DFT results

According to r2SCAN ΔSCF, an In atom (with a share of the trapped electrons; neighbours O at 2.24, 2.25, 2.44 and 2.63 Å; nearest metal Ga at 3.15 Å; 3.74 Å from the defect) at an O vacancy holding one H (charge -1; as H on metal; the missing O was bonded to 2 In and 1 Ga; nearest metals Ga at 1.7 Å, In at 2.6 Å, Ga at 3.2 Å, Zn at 3.3 Å and In at 3.5 Å) in amorphous InGaZnO4 of low density (4.75 g/cm³) (remark: not checked against measurements; a learned potential made the glass; it may ionize in a larger cell; metals trap two of the electrons, and in HSE06 such forms are almost never as stable as charge +1; without the cell's charged background, about 0.2 eV higher per unit of positive charge) has a core-level In 3d binding-energy shift (relative to its element's mean in the defect-free film) of -1.32 eV.